r2SCAN gives LiLaCd4 (space group Pmma, No. 51) a density of states within about 0.4 eV of the Fermi level of 0.514 states/eV per atom. LDA predicts that the (10-10) Pt5W surface (space group R32, No. 155) (film thickness 8.3 Å) (remark: doubtful: it includes the strain energy of another functional's geometry) has a surface energy of 2.90 J/m2. r2SCAN predicts that a selenium substitutional on nitrogen (Se(N)) (next to 4 Nb and 2 Zr) in NbZrCN (space group Pmm2, No. 25) (sublattice concentration 1/8) has a lattice constant a of 3.262 Å, a lattice constant b of 4.609 Å, a lattice constant c of 6.529 Å, a mean distance from the doped site to its 6 nearest neighbours of 2.558 Å and a change in volume per atom of 4.614 %. r2SCAN gives a neutral gallium monovacancy (V(Ga)) (site 2 of 3) in Al3Ga3PAs5 (space group P1, No. 1) (supercell of 24 atoms) (remark: doubtful: the moment doesn't fit the electron count, so bands are partly filled on this k-mesh) a net spin moment of the cell of 0.667 μB and a largest spin moment on one atom of 0.241 μB. HSE06+BSE gives the (111) surface of Ba2MgH6 (space group Fm-3m) (9.2 Å film) a binding energy of the lowest direct exciton of 0.870 eV and an energy of the lowest bright exciton of 3.028 eV. PBEsol gives RhTaZr2 (space group P4/mmm, No. 123) a volume of 18.4 Å³/atom. vdW-DF-cx gives In6AuCuLa2 (space group Amm2, No. 38) a density of states within about 0.4 eV of the Fermi level of 0.352 states/eV per atom. r2SCAN+SOC gives a neutral copper monovacancy (V(Cu)) in In8Cu4Ca (space group C2/m, No. 12) (supercell of 26 atoms) a density of states within about 0.4 eV of the Fermi level of 0.324 states/eV per atom. HSE06 gives a niobium substitutional on uranium (Nb(U)) in UNa4O5 (space group I4/m, No. 87) (sublattice concentration 1/4) a computed widest gap near the Fermi level of 3.191 eV, a computed gap between filled and empty levels of 0.869 eV, a net spin moment of the cell of 1 μB and a largest spin moment on one atom of 0.242 μB. PBEsol predicts that the (110) RuMoHf2 surface (space group P4/mmm, No. 123) (film thickness 9.1 Å) has a density of states within about 0.2 eV of the Fermi level of 1.233 states/eV per atom. HSE06 predicts that the (010) Hg3CdMgTe5 surface (space group Imm2, No. 44) (film thickness 4.6 Å) has a computed band gap of 2.20 eV. HSE12 gives Sn substituting for Ge in Ca2GeO4 (space group Fddd) (1 in 4) a computed widest gap near the Fermi level of 5.465 eV and a computed gap between filled and empty levels of 5.465 eV. revPBE0 gives Cd5ZnS2SeTe3 (space group Cm, No. 8) a computed band gap of 1.99 eV. HSE06 gives the (101) Ir4Sc2Mg2B surface (space group I4/mmm, No. 139) (film thickness 4.7 Å) a work function of 4.32 eV. HSE06 gives Pd2CoGeSb7 (space group P1, No. 1) (remark: doubtful: it includes the strain energy of another functional's geometry) an energy of mixing from CoPd2Sb8 and CoPd2Ge8 in the P-1 structure of 0.837 meV/atom. r2SCAN gives the (010) WYO4 surface (space group Cmmm, No. 65) (film thickness 10.3 Å) a surface energy of 0.73 J/m2. PBEsol gives a tantalum substitutional on chromium (Ta(Cr)) in CrFrN2 (space group Fd-3m, No. 227) (sublattice concentration 1/8) a density of states within about 0.4 eV of the Fermi level of 0.417 states/eV per atom. TASK gives a neutral native nitrogen interstitial (N(i)) in InCa3N3 (space group Cmcm, No. 63) (supercell of 28 atoms) a net spin moment of the cell of 1 μB. vdW-DF-cx predicts that the (111) MnSb2 surface (space group Pa-3, No. 205) (film thickness 3.7 Å) has a density of states within about 0.4 eV of the Fermi level of 0.518 states/eV per atom, a spin polarisation near the Fermi level of -30.49 % and a largest spin moment on one atom of 3.271 μB. MACE-MPA-0 (machine-learned potential) predicts that Al2Ga2InP5 (space group Cm, No. 8) (remark: without LO-TO splitting) has a highest zone-center phonon frequency of 418 cm-1. HSE06 gives the (100) InZn2LaMg surface (space group I-4m2, No. 119) (film thickness 4.4 Å) (remark: doubtful: it includes the strain energy of another functional's geometry) a surface energy of 1.02 J/m2. LDA gives a tellurium substitutional on selenium (Te(Se)) in CuY4SeS2 (space group P2/m, No. 10) (sublattice concentration 1/4) (remark: doubtful: it includes the strain energy of another functional's geometry) a substitution energy of 1.38 eV. r2SCAN gives Te substituting for S in Y4SnN2S (space group P-6m2) (1 in 4) a density of states within about 0.4 eV of the Fermi level of 0.325 states/eV per atom. rev-vdW-DF2 predicts that a neutral platinum antisite on the rhodium site (Pt(Rh)) in PtRhMo2 (space group P4/mmm, No. 123) (supercell of 32 atoms) has a density of states within about 0.4 eV of the Fermi level of 0.780 states/eV per atom.